Crystal	Symmetry	System	Method	Remark	Result
tetragonal Ag9Li	P4/mmm, tetragonal	on the lattice of Ag9Cu	PBEsol	-	minimum optical phonon frequency ω_min at the Γ point (imaginary modes negative) 34.26 1/cm
trigonal Au2TiF6	P-31m, trigonal	-	PET-MAD-S 1.6+D3(BJ) (machine-learned potential)	-	minimum optical phonon frequency ω_min at the Γ point (imaginary modes negative) 57.63 1/cm
orthorhombic LiBaSrCuO4	Pmmm, orthorhombic	-	MS-PBEl	doubtful	average electron effective mass 1.39 m0
orthorhombic RuAl2	Fddd, orthorhombic	-	PBEsol+DMFT	-	largest long-lived d-shell local moment in the paramagnetic state 0.016 μ_B; largest instantaneous d-electron local moment 1.404 μ_B